First-principles data

[r²SCAN] NbCrTi4Si2C8 (Pm): average nearest-neighbor distance at the 4-coordinate Cr site = 1.958 Å